According to PBEsol+SOC, Co$_3$CuAl$_2$ (P4mm) ((001) in-plane biaxial strain of +1.5%) has a net moment of 0.41 μB/atom.
At the r2SCAN+D4 level, T′-La2CuO4 (I4/mmm) (+1% biaxial strain in the (110) plane) shows a density of states within about 0.2 eV of the Fermi level of 0.107 states/eV per atom, an energy relative to the unstrained cell of 2.584 meV/atom and a mean in-plane stress, positive in tension of 2.862 GPa.
According to LDA (VWN), Zn$_3$Sc$_2$Os (P4/mmm) (fixed Mg$_3$Sc$_2$Os cell) has a density of states within about 0.2 eV of the Fermi level of 0.429 states/eV per atom.
According to HSE06 hybrid DFT, LiFeSeS (I2$_1$2$_1$2$_1$) (remark: not the ground state; doubtful) has a density of states within about 0.2 eV of the Fermi level of 0.286 states/eV per atom.
At the r2SCAN meta-GGA level, NaLi$_3$B$_2$F$_{10}$ (C2/m) (remark: doubtful: two programs disagree under PBEsol) shows a lattice constant c of 5.462 Å.
At the HSE06 hybrid DFT level, NbNiSi (I4/mmm) shows a density of states within about 0.2 eV of the Fermi level of 0.511 states/eV per atom.
According to r2SCAN+SOC, Ta$_5$Pt$_3$ (Cmmm) has a volume of 16.7 Å³/atom.
At the r2SCAN+D3(BJ)-ATM level, KAuSe$_2$O$_8$ (P$\bar{1}$) shows a long-wavelength refractive index (mean over directions) of 1.714.
At the PET-MAD-S 1.6 (machine-learned potential) level, BC8 silicon ((111) in-plane biaxial strain of -1%) shows an energy relative to the unstrained cell of 2.142 meV/atom and a mean in-plane stress, positive in tension of -1.944 GPa.
At the r2SCAN meta-GGA level, Sn$_5$S$_2$Se$_2$Te (R3m) (fixed Pb$_5$S$_2$Se$_2$Te cell) shows a mean distance to the nearest neighbour of 2.899 Å and a mean distance from the Sn site to its 6 nearest neighbours of 3.098 Å.
At the r2SCAN meta-GGA level, In$_4$NAs$_3$ (Cm) shows a volume of 24.7 Å³/atom.
According to vdW-DF2, LuZrSbO6 (P312) has an energy of formation of -2.93 eV/atom.